Simulation summary

Formula  Space group  Theory  Colour CIELAB (L*)  Colour CIELAB (a*)  Colour CIELAB (b*)  Colour CIELAB (C*)
Ga$_4$Au$_3$PdY$_2$  P-4m2, No. 115  r²SCAN  79  2  11  11
Pd$_5$MgP$_2$  Immm, No. 71  r²SCAN  79  -3  15  15
WTeS  F-43m  r²SCAN  62  -7  0.00  7
BiLa$_4$Te$_3$  I4/mmm, No. 139  r2SCAN+rVV10  55  3  -6  6
BaPd2In3  Cmcm  r²SCAN  78  0.00  4  4
MoV$_3$Hf$_2$  R-3m, No. 166  r²SCAN  84  -3  1  3
BaTl3  Cmcm  r²SCAN  84  1  4  4
Sr4CaY3Te8  R-3m  r2SCAN+rVV10  43  0.00  -14  14
Y6BSe5  C2/m  r²SCAN  55  5  7  9
AuPdRhNb  I-4m2, No. 119  r²SCAN  79  4  -2  4
Sc$_4$BaS$_6$  Cmcm, No. 63  r²SCAN  46  2  -17  17
NaCl-type dysprosium bismuthide  -  r2SCAN+rVV10  70  0.00  0.00  0.00
cerium monosilicide  Pnma, No. 62  r²SCAN  73  1  -1  2
YRhPdSi2  I-4m2  r²SCAN  78  -1  10  10
CoBiSe$_2$  R-3m, No. 166  r²SCAN  77  -4  0.00  4
CuY$_2$Ge$_4$  Amm2, No. 38  r²SCAN  79  -1  4  4
Pd$_2$Ti  Immm, No. 71  r²SCAN  76  -3  -3  4
Al$_3$Cu$_2$Sr$_4$  C2/m, No. 12  r²SCAN  79  2  9  9
Pd$_5$RhCa$_6$  Cmmm, No. 65  r²SCAN  84  1  12  12
Ti$_6$FeN$_4$  Cmcm, No. 63  r²SCAN  78  1  2  3
Ga$_2$ZnMg$_4$  R-3m, No. 166  r²SCAN  90  -2  2  3
ZnRu$_2$La$_4$  R-3m, No. 166  r²SCAN  76  1  -3  3
AlNi$_2$Nd$_2$  Immm, No. 71  r²SCAN  81  -2  4  4
Ga$_4$Pd$_2$Mg  P4$_2$/mnm, No. 136  r²SCAN  86  0.00  1  1